DFT results

crystal, case, functional, remark, ¹⁷O quadrupole coupling C_Q (eQV_zz/h) [MHz]
InGaZnO4 quenched into the amorphous state at 3 K ps⁻¹, "O atom (bonded to 2 In, 1 Ga and 1 Zn; 3.35 Å from the defect) at interstitial H (charge +1; as a hydroxyl; nearest metals Ga at 2.3 Å, Ga at 2.4 Å, In at 2.6 Å, Ga at 3.0 Å and Ga at 3.0 Å)", LAK on r2SCAN geometries, such values missed their lab check; a learned potential made the glass, 2.05